Computed values

* Zr2TiHfO8 in I-42m, neutral antisite Ti on the Zr sublattice, 48-atom cell, from the pure elements: PBEsol E_form 1.42 eV
* Sn2SSe3 in Pm, atomically thin sheet, 1 layer: HSE06@PBE theoretical E_g 1.42 eV
* PdAg2 in C2/m, (100) surface, 12.7 Å film: PBEsol mean nearest-neighbor separation 2.754 Å, film thickness t from the outermost nuclear positions 11.24 Å, minimum interatomic distance 2.704 Å
* HfZrNiP in P21/m, (010) surface, 5.4 Å film: PBEsol density of electronic states g(E) within roughly 0.2 eV on either side of the Fermi level 1.178 states/eV per atom
* 211 MAX phase AlZr2C, substitutional P on the C site, 1 in 8: PBEsol (remark: doubtful) ΔE_sub 0.05 eV
* PbFCl-type CaHBr, atomically thin sheet, 2 layers: r²SCAN+D3(BJ) electron affinity 2.48 eV
* In5AlAs6 in P1, neutral Al-on-As antisite (site 1 of 6), 24-atom cell: r2SCAN average outward displacement of the defect's nearest neighbors 0.028 Å, maximum host-atom displacement Δr_max 0.077 Å
* (100)-oriented Ti2LaKO6 surface in I-42m, 10.9 Å film: MACE-MPA-0+D3(BJ) (machine-learned potential) surface formation energy 1.17 J m-2